DFT results

crystal, functional, remark, result
Ag (001) in contact with Li2O (110), r2SCAN+rVV10, this method failed a lab check: a work of adhesion's change between two substrates, work of separation 0.770 J/m²; work of adhesion (at most twice the metal's surface energy) 0.772 J/m²; contact angle 114 degrees
hexagonal Nb4AlC3 (0001) on rhombohedral Sb (0001), r2SCAN+rVV10, -, work of separation 1.95 J/m²; shortest distance across 2.73 Å; contact potential 0.319 eV
"cubic GaN (110) on tetragonal BaO2 (001), coincidence cell 2", r2SCAN+rVV10, -, work of separation 0.564 J/m²; shortest distance across 1.95 Å; interface dipole 1.09 eV
orthorhombic BaPd (010) on tetragonal TaRu (101), r2SCAN+rVV10, -, work of separation 2.03 J/m²; shortest distance across 2.65 Å; contact potential -2.43 eV